Computed values

## monoclinic BaAu₂SiTe₃Se [Cm, No. 8], on the lattice of BaAg2SiTe3Se
PBEsol results
electronic DOS in a window of about ±0.2 eV centered on the Fermi energy: 0.051 states/eV per atom

## orthorhombic SnPbGe₂ [Pmc2₁, No. 26], +1.6% biaxial strain in the (001) plane, other dimensions held
PBEsol results
calculated band-gap energy: 0.00 eV

## Ru3Al5 [P-6m2]
PET-OMat-S (machine-learned potential) results
heat of formation: -0.33 eV atom⁻¹

## orthorhombic KZn₂InSe₄ [I222, No. 23]
r²SCAN results
heat of formation: -0.81 eV atom⁻¹

## triclinic PbTiSe₃ [P-1, No. 2]
r²SCAN results
heat of formation: -0.94 eV atom⁻¹

## tetragonal Ti₂N₂O [I4/mmm, No. 139]
r²SCAN results
remark: doubtful
CBM effective mass: 0.32 m_e

## rhombohedral AlB₃N₃Sb [R3m, No. 160]
MS-PBEl results
cell volume per atom: 10.1 A^3/atom

## tetragonal MnRh₂Al₃ [P4/mmm, No. 123]
SOGGA results
cell volume per atom: 12.8 A^3/atom